Calculated properties

compound, case, theory, remark, "In 3d5/2 binding energy (referenced to the vacuum level of the adsorbate-free surface, calibrated to one measured line) [eV]"
uncovered (111) face of In2O3 in its bixbyite form, "surface In atom (bonded to 5 O, and to F of the adsorbate; 0.8 Å below the adsorbate-free surface's top heavy atom; one of 2 alike) beside reacted F2 (split into 2 × F (on In)), areal coverage of 0.56 per square nanometer", HSE06 ΔSCF on r²SCAN+rVV10 geometries, "its lab check passed, but had no case like this; its calibration, in a metal, may not carry over; other products may be lower", 449.32
clean InP(110) surface, "surface In atom (bonded to 3 P, and to O of the adsorbate; 0.5 Å below the adsorbate-free surface's top heavy atom) beside intact adsorbed H2O, areal coverage of 0.68 per square nanometer", HSE06 ΔSCF on r²SCAN+rVV10 geometries, "its lab check passed, but had no case like this; its calibration, in a metal, may not carry over", 449.33